First-principles data

| Crystal | Space group | Method | Remark | Net magnetic moment [μB/atom] |
|---|---|---|---|---|
| Dy3Cu4Sn4 | Immm | r²SCAN | 4f moments left out | 0.00 |
| CaBi | P6_3/mmc | r²SCAN | - | 0.00 |
| Mg2ZnO3 | Cmc2_1 | r2SCAN+rVV10 | - | 0.00 |
| In4SnTe7 | Pmn2_1 | r2SCAN+rVV10 | - | 0.00 |
| YNiAl3 | Pnma | r²SCAN | - | 0.00 |
| La2Ni3IrSi4 | P4mm | r²SCAN | - | 0.00 |
| Mn5Fe | P4/mmm | r²SCAN | - | 0.95 |
| Cd8Sn4Ge3SiP16 | I-4 | r2SCANh | - | 0.00 |
| NbSbO4 | P-1 | r²SCAN | - | 0.00 |
| CuPt2S4 | I4_1/amd | HSE | - | 0.08 |
| Co2Ga2Ge | P-3m1 | r²SCAN | - | 0.00 |
| CaSe3 | P-42_1m | r²SCAN | - | 0.00 |
| Ca2N | R-3m | rev-vdW-DF2 | - | 0.00 |
| Hf3SnO8 | P-1 | r²SCAN | - | 0.00 |
| HfSi2 | P6422 | r²SCAN | - | 0.00 |
| CuHg2GaS4 | I-4 | HSE | - | 0.00 |
| LaNi3CuZn | P2/m | r²SCAN | - | 0.00 |
| NaBaRhH6 | F-43m | r²SCAN | - | 0.00 |
| UMn | Fd-3m | r²SCAN | - | 0.49 |
| LiPd7As2 | I4/mmm | GGA-PBEsol | - | 0.00 |
| BaSr3Hf4O12 | Pm | HSE | - | 0.00 |
| ReSi17N24 | Pm | r²SCAN | - | 0.00 |
| Mg5Pd3 | I4/mcm | r2SCAN+rVV10 | - | 0.00 |
| orthorhombic LaScO3 | - | PBE0 | - | 0.00 |
| NiGeSi | F-43m | r²SCAN | - | 0.00 |
| KLiMgTe2 | P2/m | r²SCAN | - | 0.00 |
| Pr2Sn3Bi | Cmmm | r²SCAN | 4f moments left out | 0.00 |
| Ni3Cu4Zn | C2/m | r2SCAN+rVV10 | the magnetic order is undecided | 0.06 |
| Bi15ScZr16O56 | R-3m | r²SCAN | - | 0.00 |
| ordered GeTe0.25Se0.75 | Pmn2_1 | HSEsol | - | 0.00 |
| CsTl4Bi2 | Cmmm | r2SCAN+rVV10 | - | 0.00 |
| NbVW2 | Immm | r²SCAN | - | 0.00 |